formula; symmetry; functional; remark; result
SrSiAsP; I212121; PBEsol; doubtful; static k value 18.3
Mo6GaGe; Pm-3; PET-OMAD-S (machine-learned potential); -; incompressibility 232 GPa